compound; case; theory; remark; transition-state energy (relative to the separated reactants) [eV]; activation barrier (from the adsorbed state) [eV]; reaction energy (from the separated reactants to the adsorbed products) [eV]; reaction energy (from the separated reactants to the separated products) [eV]
clean Ru(0001) surface; "reaction [C2H2N3]H* + Hf(NMe2)4 → [C2H2N3]Hf(NMe2)3* + HNMe2 (Hf(NMe2)4 = tetrakis(dimethylamido)hafnium) at a full inhibitor layer of 1,2,4-triazole (bound by triazole → C2H3N3*; 3.8 per nm²), cell footprint 1.57 nm²"; optB88-vdW//r²SCAN+rVV10; not checked against measurements; 0.08; 1.12; -0.18; -0.46